Simulation summary

## BaMgAl in I4/mmm, -2% uniaxial strain along [110]
HSE results
volume per atom: 31.9 Å³/atom

## trigonal ordered NbMoS0.5Se3.5 in #156
r2SCAN+rVV10 results
density ρ: 6.310 g/cm3
average nearest-neighbor distance ⟨dNN⟩: 2.544 Å
lattice parameter a: 3.366 Å
length of lattice vector c: 25.81 Å
mean Nb-site bond distance (CN = 6): 2.580 Å

## monoclinic AuBaNaSeTe in #3
HSE results
remark: doubtful: it includes the strain energy of another functional's geometry
mixing energy relative to NaAuBaSe2 and NaAuBaTe2 in the P2/c structure: 8.751 meV atom⁻¹

## monoclinic Al2InNSb2 in #8
r²SCAN results
mean density of states in a window of roughly ±0.2 eV centred on EF: 0.239 states/eV per atom

## cubic GaNiPdTi in #216
OFR2 results
mean density of states in a window of roughly ±0.2 eV centred on EF: 0.808 states/eV per atom
average Fermi velocity: 3.091 10⁵ m/s

## monoclinic GaI4In2Na in #10, -0.75% uniaxial strain parallel to [001]
r²SCAN results
volume per atom: 38.6 Å³/atom

## trigonal CoLaO6Po in #149
revTPSS results
calculated band gap Eg: 1.29 eV

## tetragonal CuHg2InSe4 in #82, +0.5% equibiaxial strain in (001)
r²SCAN results
remark: without LO-TO splitting
ω_max(Γ): 208 cm^-1

## trigonal ordered PbZnS1.5Te0.5 in #156
PBEsol+U results
volume per atom: 26.7 Å³/atom

## Ba2CN2BrI in Cm
DD-r2SCANH results
calculated lowest direct bandgap: 6.464 eV

## trigonal RuZr2 in #164
GGA-PBEsol results
frequency of the lowest Γ-point optical mode (negative values denote imaginary frequencies): 108.0 cm^-1

## TaVPt2Al2 in P-4m2
GGA-PBEsol results
frequency of the lowest Γ-point optical mode (negative values denote imaginary frequencies): 113.5 cm^-1